Calculated properties

compound  space group  case  functional  remark  result
Y4PSe3  #221  -  DFT-PBE  -  frequency of the lowest Γ-point optical mode (negative values denote imaginary frequencies) 65.38 cm-1
Mo2SeS3  -  two-dimensional structure  Stillinger-Weber (force field)  -  frequency of the lowest Γ-point optical mode (negative values denote imaginary frequencies) 135.7 cm-1
CaZrO2I2  #99  -  SevenNet-0+D3(BJ) (machine-learned potential)  -  frequency of the lowest Γ-point optical mode (negative values denote imaginary frequencies) 60.06 cm-1
ZnAl2  #164  -  DFT-PBE  doubtful: the k-mesh, or the interpolation on it, may be too coarse  frequency of the lowest Γ-point optical mode (negative values denote imaginary frequencies) 87.02 cm-1
Sc2B2SbP3  Fmm2  -  PET-OMat-S (machine-learned potential)  -  frequency of the lowest Γ-point optical mode (negative values denote imaginary frequencies) 96.83 cm-1
CoRu3Si8  #221  -  DFT-PBEsol  -  frequency of the lowest Γ-point optical mode (negative values denote imaginary frequencies) -73.45 cm-1
Co2Cu2InGa  P-6m2  -  MACE-MPA-0 (machine-learned potential)  -  frequency of the lowest Γ-point optical mode (negative values denote imaginary frequencies) -45.63 cm-1
half-Heusler TaFeSb  -  +1% biaxial strain in the (001) plane, other dimensions held  DFT-PBEsol  -  frequency of the lowest Γ-point optical mode (negative values denote imaginary frequencies) 174.4 cm-1; one-third of the trace of the high-frequency dielectric tensor 21.30; zero-frequency electronic refractive index (directional average) 4.615
SnGeSeTe  #25  +0.75% biaxial strain in the (001) plane  DFT (LDA)  -  frequency of the lowest Γ-point optical mode (negative values denote imaginary frequencies) 17.20 cm-1
TiTaCo3Al3  #166  -  MACE-MPA-0 (machine-learned potential)  -  frequency of the lowest Γ-point optical mode (negative values denote imaginary frequencies) -66.98 cm-1
SnZnSSe  -  two-dimensional structure, on the lattice of SnCdSSe  DFT-PBEsol  -  frequency of the lowest Γ-point optical mode (negative values denote imaginary frequencies) 65.28 cm-1
alpha-Ti  P63/mmc  +2.4% biaxial strain in the (0001) plane, other dimensions held  DFT (LDA)  -  frequency of the lowest Γ-point optical mode (negative values denote imaginary frequencies) 121.8 cm-1